* wurtzite MgSe (P63mc, #186): r2SCAN meta-GGA maximum zone-centre phonon frequency ω_max of the modelled cell 308.9 cm⁻¹
* SrMgO2 (I41/amd, #141): r2SCAN+D3(BJ) maximum zone-centre phonon frequency ω_max of the modelled cell 496.7 cm⁻¹
* tetragonal BaPbO3 (I4/mcm): r2SCAN meta-GGA maximum zone-centre phonon frequency ω_max of the modelled cell 620.9 cm⁻¹
* RbAlBiH (P3m1, #156): r2SCAN meta-GGA maximum zone-centre phonon frequency ω_max of the modelled cell 1617 cm⁻¹
* ordered ZnAl1.5Ga0.5O4 (R-3m, #166): r2SCAN meta-GGA maximum zone-centre phonon frequency ω_max of the modelled cell 760.2 cm⁻¹, ΔH_mix relative to ZnGa2O4 (Fd-3m) and ZnAl2O4 (Fd-3m) 5.583 meV atom⁻¹
* KCl3 (R-3m): GGA-PBEsol maximum zone-centre phonon frequency ω_max of the modelled cell 274.9 cm⁻¹
* HfTiN2S (I4mm): HISS+SOC maximum zone-centre phonon frequency ω_max of the modelled cell 878.8 cm⁻¹
* 3R delafossite YCuO2: HSE06 hybrid DFT maximum zone-centre phonon frequency ω_max of the modelled cell 673.6 cm⁻¹